DFT results

Task: estimate the PBEsol result for FeRu3Al8 (Immm) (remark: doubtful: it relaxed to a cell whose proportions differ from the given one's by over 8%).
Answer: bulk modulus B 173 GPa

Task: estimate the PBEsol result for ZnRh2NiC (P4/mmm).
Answer: bulk modulus B 240 GPa

Task: estimate the LDA result for CsAlH4 (F-43m).
Answer: bulk modulus B 12 GPa

Task: estimate the PBEsol result for BiClInLaS₄ (Cm, no. 8).
Answer: bulk modulus B 51 GPa

Q: What does PBEsol give for Ir₃Mo₄Rh (I4/mmm, no. 139)?
A: The bulk modulus B is 330 GPa.

Task: estimate the PBEsol result for Al₂Cu₃IrTa₂ (P4mm, no. 99).
Answer: bulk modulus B 188 GPa

Q: What does SevenNet-l3i5 (machine-learned potential) give for KIrS2 (P-3m1)?
A: The bulk modulus B is 63 GPa.

Q: What does PBEsol give for CsRbLi2Te2 (P4mm)?
A: The bulk modulus B is 18 GPa.

Q: What does rigid-ion Morse (force field) give for O₃Sr₂Zn (Immm, no. 71)?
A: The bulk modulus B is 86 GPa.

Task: estimate the PET-OMat-S (machine-learned potential) result for CdSe₃TeZn₃ (Pmm2, no. 25).
Answer: bulk modulus B 49 GPa

Task: estimate the MACE-MPA-0 (machine-learned potential) result for Ta2Si3C4Ge (I-4m2).
Answer: bulk modulus B 125 GPa

Task: estimate the PBEsol result for Au₂GeLaZn (I4̄m2, no. 119).
Answer: bulk modulus B 104 GPa

Task: estimate the r2SCAN result for Hg₂MgPbS₂Te₂ (C2, no. 5).
Answer: bulk modulus B 35 GPa

Task: estimate the HSE06 result for AlCu₄Ta (F4̄3m, no. 216).
Answer: bulk modulus B 155 GPa

Q: What does PBEsol give for MgZn5Se6 (Pmm2)?
A: The bulk modulus B is 62 GPa.

Q: What does HISS give for C₃Ti₂V (Immm, no. 71)?
A: The bulk modulus B is 317 GPa.

Task: estimate the PET-OMat-S (machine-learned potential) result for PtTa₄ (R3̄m, no. 166).
Answer: bulk modulus B 210 GPa

Q: What does PBEsol give for Ba₂CuSr₂ (P4/mmm, no. 123)?
A: The bulk modulus B is 16 GPa.

Q: What does optB88-vdW give for Ga₂PoS₄ (I4/m, no. 87)?
A: The bulk modulus B is 28 GPa.

Task: estimate the MACE-MPA-0+D3(BJ) (machine-learned potential) result for O₆PbSnTi₂ (I4mm, no. 107).
Answer: bulk modulus B 49 GPa

Task: estimate the PBEsol result for Ca4NSbTe (Cmcm).
Answer: bulk modulus B 50 GPa

Task: estimate the PBEsol result for NbWGeC3 (P3m1).
Answer: bulk modulus B 211 GPa

Task: estimate the LDA result for GaSc₃ (Pm3̄m, no. 221).
Answer: bulk modulus B 75 GPa

Q: What does SevenNet-l3i5 (machine-learned potential) give for AuKNa₂Se₂ (Pnnm, no. 58)?
A: The bulk modulus B is 18 GPa.

Q: What does PBEsol give for CaCl₃ISr (R3m, no. 160)?
A: The bulk modulus B is 20 GPa.

Q: What does r2SCAN give for AlAsCdSe (R3m, no. 160)?
A: The bulk modulus B is 63 GPa.

Q: What does SevenNet-0 (machine-learned potential) give for BiNaO₆Sc₂ (R3, no. 146)?
A: The bulk modulus B is 110 GPa.

Q: What does MACE-MPA-0 (machine-learned potential) give for MgTlO6I (P312)?
A: The bulk modulus B is 106 GPa.

Task: estimate the PBEsol result for C₃NbTa₂W (R3m, no. 160).
Answer: bulk modulus B 310 GPa

Task: estimate the Stillinger-Weber (force field) result for Cd₂HgSSe₃Zn (Cm, no. 8).
Answer: bulk modulus B 60 GPa

Task: estimate the PBEsol result for LuOs₄Si₄Y (Cmmm, no. 65).
Answer: bulk modulus B 187 GPa

Task: estimate the PBEsol result for Ba₂Ge₂RhRu (P4̄m2, no. 115).
Answer: bulk modulus B 30 GPa